Calculated properties

a mean-field microkinetic model on r2SCAN+rVV10//rev-vdW-DF2 (worse than guessing on published processes) gives thermal (plasma-free) ALD of W on W(110), WOCl4 + H2O chemistry (doses: 10 Pa for 2 s then 100 Pa for 10 s, with 5 s purges) (remark: this model missed its lab check; saturation is unsure, as dense layers rebuild the surface; no growth of W, with solid W17O47 favoured; that may be false, as this functional puts deposition too far uphill) a net W deposition per ALD cycle at 100 °C of 0.00 atoms/nm², a net W deposition per ALD cycle at 200 °C of 0.00 atoms/nm², a net W deposition per ALD cycle at 300 °C of 0.00 atoms/nm² and a net W deposition per ALD cycle at 400 °C of 0.00 atoms/nm².